B3LYP-D4/C-PCM gives the aqueous cleavage of the Si-N bond of Si(NH2)(OH)2-N(SiH3)2 (a cluster model of silicon nitride) by H3PO4 (3 further explicit waters, etchant at 1 mol/L, associative path) (remark: this method missed its lab check; probably overstates the barrier, as another protonated group would leave first; ωB97M-V's Si-N barriers are far below those from measured etch rates) a free energy rise between the two structures that determine the ωB97M-V barrier (25 °C) of 39.4 kJ mol⁻¹.
HSE06-D3//r²SCAN+rVV10 gives O2 adsorbed on amorphous SiO2 with 4.1 Si-CH3 per nm² (coverage 0.69 per nm², reacted: CH3O2 (with CH3 from the surface, on Si)) (remark: not checked against measurements; one small patch, and a learned potential made the glass; other products may be lower) a reaction energy for chemisorption from the gas, with reaction at the surface (negative = exothermic) of -1.55 eV.
DFT (r2SCAN) predicts that a Ga atom (bonded to 4 O; to 5 O without the defect; 2.23 Å from the defect) at an O vacancy holding two H (charge 0; as two H on metals; the missing O was bonded to 2 Ga and 1 Zn; nearest metals Zn at 1.8 Å, Ga at 2.0 Å, Ga at 2.2 Å, In at 3.6 Å and Zn at 3.7 Å) in a-InGaZnO4 (cooling rate 270 K/ps) (remark: not checked against measurements; a learned potential made the glass; includes a lasting rearrangement of the glass; with the core hole its sign may differ) has an initial-state contribution to the Ga 1s binding energy shift from the average over Ga atoms in the defect-free film of 0.19 eV and an initial-state Ga 1s core-level binding energy shift relative to the same atom in the defect-free structure of 0.41 eV.
r²SCAN with semicore states gives an In atom (bonded to 5 O at 2.06 to 2.38 Å) in amorphous 1:1:4 indium-gallium-zinc oxide (non-defective cell, melt-quench realization 1) (remark: such values missed their lab check, which had only other elements; a learned potential made the glass) an indium-115 quadrupolar coupling C_Q of 155 MHz.